DFT results

Sr<sub>2</sub>MgCrO<sub>6</sub> (I4/m); DFT-HSE06 (remark: doubtful); theoretical band gap: 1.45 eV
CsLiZnO<sub>2</sub> (I-4m2); AM05+U; mean electronic relative permittivity: 3.721; long-wavelength refractive index (mean over directions): 1.929; birefringence (extraordinary less ordinary index): -0.018
Rb<sub>2</sub>N<sub>3</sub>I (P4/mbm); DFT-HSE06; volume: 27.4 Å³/atom
HfSn<sub>3</sub>O<sub>8</sub> (P2/m); DFT-r2SCAN (remark: without LO-TO splitting); top optical phonon: 778 cm-1
GaAlO3 (R3c); DFT-PBEsol; energy of formation: -2.51 eV/atom
ZrRh<sub>2</sub>Ag (P4/mmm); vdW-DF-cx; density of states within about 0.2 eV of the Fermi level: 0.904 states/eV per atom; mean Fermi velocity: 2.948 10⁵ m/s
B<sub>3</sub>N<sub>2</sub>As (R32); GFN1-xTB (tight binding) (remark: doubtful: it relaxed to a cell whose proportions differ from the given one's by over 8%); mean electron mass: 1.04 m_e
PdPtH<sub>6</sub> (R-3); PBEsol+SOC; density of states within about 0.2 eV of the Fermi level: 0.130 states/eV per atom